Calculated properties

Q: What does ωB97X-D3(BJ) give for the reactant adduct in the vapor-phase ligand-exchange step In(CH3)2F + Al(CH3)3 → In(CH3)3 + Al(CH3)2F (singlet state)?
A: The entropy change from the isolated reactants at 298 K and 1 bar is -184.7 J/(mol K), the In–Al bond length (additional bond between the reactants) is 2.68 Å, the In–Al Mayer BO (additional inter-reactant bond) is 0.18, the C–Al bond length (additional bond between the reactants) is 2.16 Å, the C–Al Mayer BO (additional inter-reactant bond) is 0.60 and the net charge of the first reactant fragment from Hirshfeld population analysis is 0.02 e.

Q: What does ωB97X-D3(BJ) give for the reactant adduct in the vapor-phase ligand-exchange step SnH3(CH3) + BH3 → SnH4 + BH2CH3 (singlet state)?
A: The entropy change from the isolated reactants at 298 K and 1 bar is -120.6 J/(mol K), the Sn–B bond length (additional bond between the reactants) is 2.45 Å, the Sn–B Mayer BO (additional inter-reactant bond) is 0.33, the H–B bond length (additional bond between the reactants) is 1.23 Å, the H–B Mayer BO (additional inter-reactant bond) is 0.79 and the net charge of the first reactant fragment from Hirshfeld population analysis is 0.26 e.

Q: What does ωB97X-D3(BJ) give for the reactant-side complex (gas-phase protolysis, RhF6 + PH3 → Rh(PH2)F5 + HF) (total spin 3/2)?
A: The entropy change from the isolated reactants at 298 K and 1 bar is -114.3 J/(mol K), the F–P bond length (additional bond between the reactants) is 2.06 Å, the F–P Mayer BO (additional inter-reactant bond) is 0.39, the net charge of the first reactant fragment from Hirshfeld population analysis is -0.53 e and the excess of spin-up over spin-down electrons on the first reactant's atoms is 2.12.

Q: What does ωB97X-D3(BJ) give for the reactant adduct in the vapor-phase ligand-exchange step Ti(C2H5)2F2 + Zn(C2H5)2 → Ti(C2H5)3F + Zn(C2H5)F (singlet state)?
A: The entropy change from the isolated reactants at 298 K and 1 bar is -177.2 J/(mol K) and the net charge of the first reactant fragment from Hirshfeld population analysis is -0.01 e.

Task: estimate the ωB97X-D3(BJ) result for a gas-phase intermediate on the protolysis route from PtHF5 + H2 to PtH2F4 + HF (triplet, whose only reacting bonds are the old Pt-F and the new H-F) (remark: a species has a lower, rearranged form).
Answer: entropy change from the isolated reactants at 298 K and 1 bar -51.8 J/(mol K)

Q: What does ωB97X-D3(BJ) give for the complex of RuH(PF3)4 with NH3 produced in the gas-phase abstraction reaction between RuH2(PF3)4 and NH2 (spin multiplicity 2)?
A: The entropy change from the isolated reactants at 298 K and 1 bar is -111.7 J/(mol K), the net charge of the first reactant fragment from Hirshfeld population analysis is 0.02 e and the excess of spin-up over spin-down electrons on the first reactant's atoms is 0.88.

Q: What does ωB97X-D3(BJ) give for an intermediate of the gas-phase ligand exchange NbI5 + Al(CH3)2Cl → NbClI4 + Al(CH3)2I (singlet, with both the old and the new bonds)?
A: The entropy change from the isolated reactants at 298 K and 1 bar is -189.5 J/(mol K) and the net charge of the first reactant fragment from Hirshfeld population analysis is 0.13 e.

Task: estimate the ωB97X-D3(BJ) (ωB97X-V for some structures) result for the reactant complex for gas-phase oxidative addition of CH3CH2I to Ni(PF3)3 to give Ni(C2H5)I(PF3)3 (singlet state).
Answer: entropy change from the isolated reactants at 298 K and 1 bar -163.5 J/(mol K)

Q: What does ωB97X-D3(BJ) give for the reactant complex of the gas-phase abstraction Pt(CH3)2(cod) + NH2 → Pt(cyclo[CH2CH2CHCHCH2CHCHCH])(CH3)2 + NH3 (doublet; cod: 1,5-cyclooctadiene)?
A: The entropy change from the isolated reactants at 298 K and 1 bar is -141.9 J/(mol K), the Pt–N bond length (additional bond between the reactants) is 2.23 Å, the Pt–N Mayer BO (additional inter-reactant bond) is 0.71, the net charge of the first reactant fragment from Hirshfeld population analysis is 0.18 e and the excess of spin-up over spin-down electrons on the first reactant's atoms is 0.56.

Q: What does ωB97X-D3(BJ) give for an intermediate complex in the ligand exchange W(CH3)3F3 + Al(CH3)3 → W(CH3)4F2 + Al(CH3)2F in the gas phase (spin multiplicity 1, containing both the breaking and the forming bonds)?
A: The entropy change from the isolated reactants at 298 K and 1 bar is -205.3 J/(mol K) and the net charge of the first reactant fragment from Hirshfeld population analysis is 0.01 e.

Q: What does ωB97X-D3(BJ) give for an intermediate of the gas-phase ligand exchange Hf(N(CH3)2)3Cp + BH3 → HfH(N(CH3)2)2Cp + BH2N(CH3)2 (spin multiplicity 1, containing both the breaking and the forming bonds)?
A: The entropy change from the isolated reactants at 298 K and 1 bar is -190.7 J/(mol K), the Hf–B bond length (additional bond between the reactants) is 2.43 Å, the Hf–B Mayer BO (additional inter-reactant bond) is 0.32, the Hf–H bond length (additional bond between the reactants) is 2.25 Å, the Hf–H Mayer BO (additional inter-reactant bond) is 0.16 and the net charge of the first reactant fragment from Hirshfeld population analysis is 0.21 e.

Task: estimate the ωB97X-D3(BJ) result for the reactant adduct in the vapor-phase ligand-exchange step ReF6 + TiCl4 → ReClF5 + TiCl3F (spin multiplicity 2).
Answer: entropy change from the isolated reactants at 298 K and 1 bar -119.6 J/(mol K), net charge of the first reactant fragment from Hirshfeld population analysis 0.03 e and excess of spin-up over spin-down electrons on the first reactant's atoms 1.00